r²SCAN gives the (110) surface of CrGe (P213) a surface formation energy of 1.02 J/m2.
r²SCAN predicts that the (10-13) facet of TiWN2 (P6_3/mmc) has a surface formation energy of 1.43 J/m2.
r²SCAN predicts that the (001) facet of Cd3NiCr8S16 (Cc) (remark: may be polar) has a surface formation energy of 0.98 J/m2.
r²SCAN gives the (11-1) facet of BiAuO2 (C2/m) a surface formation energy of 0.37 J/m2.